| Crystal | Space group | System | Functional | Remark | Result |
|---|---|---|---|---|---|
| CaPtAuAl2 | P4/nmm | (100) surface, 4.3 Å film | hybrid DFT (HSE06) | doubtful | density of states within about 0.2 eV of the Fermi level 0.429 states/eV per atom |
| Ba2SrWO6 | C2/m | (010) surface, 6.0 Å film | rMS-RPBEl | - | ionization potential 4.2 eV |
| Ni6Ca2GeC | R-3m | Co at the Ni position, 1 out of 24 | DFT (LDA) | - | density of states within about 0.4 eV of the Fermi level 0.548 states/eV per atom |
| Rh3Ru(100) surface | I4/mmm | slab thickness = 7.5 Å | DFT (PBEsol) | - | surface energy 3.0 J/m² |
| CuAl5 | - | (110) film, about 9 Å thick ({111} on the underlying cubic axes) | hybrid DFT (HSE06) | - | theoretical band gap 0.0 eV |
| Ti3In | Pm-3m | - | DFT (r2SCAN) | - | lattice constant a 4.154 Å; density 5.988 g/cm³; mean distance to the nearest neighbour 2.937 Å; shortest distance between two atoms 2.937 Å |
| SrAl2Se4 | Cccm | Sn substituting for Al, 1 in 16 | M06-SX | - | theoretical widest gap near the Fermi level 1.832 eV; theoretical gap between filled and empty levels 0.986 eV; net spin moment of the cell 1 μB; largest spin moment on one atom 0.197 μB |
| RhPt2 | I4/mmm | neutral Rh vacancy, 27-atom cell | hybrid DFT (HSE06) | - | density of states within about 0.4 eV of the Fermi level 0.984 states/eV per atom |
| MgCo | Fd-3m | neutral Co vacancy (site 1 of 2), 24-atom cell, Co-rich | hybrid DFT (HSE06) | doubtful: it includes the strain energy of another functional's geometry | defect formation energy -0.4 eV |
| TeSe2 | C2/m | sheet, 4 layers | HSE06+D3 | doubtful | hole mass (harmonic mean over directions) 0.440 m_e |
| TaMoTe4 | - | Sb substituting for Te (site 2 of 4) in a sheet, 1 in 24 | DFT (PBEsol) | - | work function 4.8 eV |
| Zn4FeZr | F-43m | Ru at the Fe position, 1 out of 4 | hybrid DFT (HSE06) | - | theoretical widest gap near the Fermi level 0.415 eV; theoretical gap between filled and empty levels 0.415 eV |